Calculated properties

DD-PBE0 on HSE06 geometries predicts that Ru substituting for In (Ru_{In}) in bixbyite In2O3 (charge +1, spin 1, on the In site with 6 O at a mean 2.18 Å, about Ci symmetry, nucleus: In with 6 O at 2.11 to 2.22 Å, 3.83 Å from the atom with the most spin, mean of 2 alike) (remark: the isotropic part lacks core polarization) has a ¹¹⁵In isotropic hyperfine constant of 14.8 MHz and a ¹¹⁵In dipolar hyperfine coupling T (A∥ = A_iso + 2T) of 1.24 MHz.